Simulation summary

crystal	space group	system	method	result	experimental value
RuIrW2	P4/mmm	-	PET-OMAD-S (machine-learned potential)	bulk modulus 323 GPa	-
RhAg2CsCl6	R-3	-	MACE-MPA-0 (machine-learned potential)	lowest optical phonon at the zone centre (negative if imaginary) 33.99 cm⁻¹	-
BiCa2Sb2	Immm	biaxially strained by +1.2% in the (100) plane	rev-vdW-DF2	lowest optical phonon at the zone centre (negative if imaginary) 45.16 cm⁻¹	-
Ta2WTi	Fm-3m	on the lattice of Ta2WRu	HSE	density of states within about 0.2 eV of the Fermi level 1.102 states/eV per atom	-
AlZnTa2	Amm2	+3% equibiaxial strain in (001), other strain components zero	HSEsol	density of states within about 0.2 eV of the Fermi level 0.353 states/eV per atom; mean Fermi velocity 4.765 10⁵ m/s; energy relative to the unstrained cell 37.57 meV/atom; mean in-plane stress, positive in tension 11.72 GPa	-
Hg4SSe3	Pm	-	PET-MAD-S 1.6 (machine-learned potential)	volume 28.9 Å³ per atom	-
SnBe2GeP4	I-4	biaxially strained by -1% in the (001) plane	GGA-PBEsol	volume 18.2 Å³ per atom	-
W3Ti2C2N3	P-6m2	-	MACE-MPA-0 (machine-learned potential)	formation energy -0.46 eV per atom	-
CSn3	P3m1	-	HSE	density of states within about 0.4 eV of the Fermi level 0.296 states/eV per atom	-
Ga2In2Ca	P-3m1	-	optB88-vdW	volume 25.7 Å³ per atom	-
In5Mg3Ir4	P-43m	-	r2SCAN+rVV10	formation energy -0.24 eV per atom	-
wolframite-type magnesium molybdate	-	biaxially strained by -2.4% in the (001) plane	GGA-PBEsol	static dielectric constant 15.6	unstrained MgMoO4 (C2/m): static permittivity 7.07 (ceramic, microwave frequency)